Computed values

Na2NiSnO4 (space group C2/m) (temperature: 300) was studied in Boltzmann equation in r²SCAN+U, where its mean width of the phonons, as a share of their frequency, in r2SCAN+U at 300 K equals 1.6 %.

AlWO4 (space group Cmmm) (temperature: 300) was studied in Boltzmann equation in r²SCAN+U, where its mean width of the phonons, as a share of their frequency, in r2SCAN+U at 300 K equals 3.4 % and its share of the lattice thermal conductivity that is tunnelling between modes at 300 K by the Boltzmann equation in r2SCAN+U equals 1.88 %.

Within Boltzmann equation in r²SCAN+U, Na2PbNiO4 (space group Pbcm) is found to have a mean width of the phonons, as a share of their frequency, in r2SCAN+U at 300 K of 2.6 %.

Within Boltzmann equation in r²SCAN+U, LiCuO<sub>2</sub> (space group P6<sub>3</sub>/m, No. 176) (temperature: 300) is found to have a mean width of the phonons, as a share of their frequency, in r2SCAN+U at 300 K of 1.9 % and a share of the lattice thermal conductivity that is tunnelling between modes at 300 K by the Boltzmann equation in r2SCAN+U of 1.74 %.